Formula & Symmetry & Case & Method & Electronic density of states near the Fermi level (within about 0.2 eV) [states/eV per atom] & Spin polarisation in the vicinity of the Fermi level [%] & Highest spin magnetic moment among all atomic sites [μB] \\
\hline
CoCuPt4Ru2 & P4/mmm, No. 123 & -1.5% isotropic strain within the (001) plane & HSE06 & 0.529 & 3.58 & 2.402 \\